First-principles data

| formula | space group | theory | volumetric mass density [g/cm3] | signed distance to the hull of all other phases (positive above) [meV/atom] | cohesive energy [eV atom⁻¹] |
|---|---|---|---|---|---|
| Li2MgTiO4 (lithium magnesium titanium oxide) | Pc | DFT (r2SCAN) | 2.79 | 50 | 5.46 |